Calculations on the etch step (*N)2(*NH)Si(NH2) + HF(g) + HF(g) → (*N)(*NH)SiF(NH2) + *NH + HF(g) (HF breaking the Si-N back bond (to *N), with a second HF as the proton's relay) on β-Si3N4(0001) surface with 6.0 NH2 and 6.0 NH groups per nm² (1.50 nm² supercell) with r²SCAN+rVV10 (remark: the saddle covers only a later part of the step) yield a zero-point correction to the activation barrier from the adsorbed state of 0.06 eV and a zero-point contribution to the energy of the transition state above the separated reactants of 0.22 eV.
Calculations on the etch step (*O)3Si(OH) + HF(g) + H2O(g) → (*O)3SiF + H2O(g) + H2O(g) (HF replacing OH, with H2O as the proton's relay) on amorphous SiO2 with 2.1 OSiMe3 and 2.1 OH per nm² (at the Si that starts bonded to O at 1.60, O at 1.61, O at 1.62 and O at 1.65 Å, whose 1.62 Å bond breaks, 1.45 nm² cell) with r²SCAN+rVV10 (remark: one patch of a glass that a learned potential made; one site of one small amorphous model) yield a ZPE correction to the activation energy from the adsorbed state of 0.00 eV, a zero-point energy difference, transition state minus isolated reactants of 0.20 eV, a ZPVE correction to ΔE_coads of the two molecules in the pre-reaction state of 0.20 eV and a zero-point energy correction to the reaction energy from separated reactants to separated products of 0.01 eV.
Calculations on the ligand transfer F* + AlCl2(CH3) → Cl* + AlFCl(CH3), which hands Cl to a top Al atom (originally bonded to 2 O and 2 F) on fluorinated α-Al2O3(0001), with 10.2 F per nm² (1.37 nm² cell) with r²SCAN+rVV10 (remark: the starting site has a lower form) yield a zero-point correction to the activation barrier from the adsorbed state of -0.01 eV, a zero-point contribution to the energy of the transition state above the separated reactants of 0.03 eV, a zero-point energy contribution to the adsorption energy prior to reaction of 0.03 eV and a zero-point energy correction to the reaction energy, from separated reactants to separated products of 0.00 eV.
With r²SCAN+rVV10, we obtain for the etch step (*Si)2SiCl2 + HCl(g) → (*Si)SiCl3 + *SiH (HCl breaking the Si-Si back bond; once the site has reacted with 1 HCl) on Si(100)-(2×1) surface with every surface dimer terminated by one H per atom (1.18 nm² supercell) (remark: other bonds change too; the highest saddle is another bond's) a zero-point correction to the activation barrier from the adsorbed state of -0.05 eV and a zero-point contribution to the energy of the transition state above the separated reactants of -0.02 eV.
With r²SCAN+rVV10, we obtain for the reaction S-H* + ZnEt2 → S-ZnEt* + C2H6 (first ligand exchange) on Ge(100)-(2×1), with one SH and one H on each dimer, and every SH on the same side of the row (1.28 nm² cell) a zero-point energy correction to the activation energy from the adsorbed state of -0.05 eV, a zero-point vibrational contribution to the energy of the activated complex, relative to the separated reactants of -0.04 eV, a ZPE contribution to the adsorption energy of the precursor state before reaction of 0.01 eV and a zero-point energy correction to the reaction energy from the separated reactants to the separated products of 0.08 eV.